Simulation summary

Compound & System & Theory & Mean Mo-F bond length between added atoms and substrate [Å] \\
\hline
F-adsorbed bcc Mo(211), 1 F atom per simulation cell & 146 Å² surface cell & DFT (r2SCAN) & 2.10 \\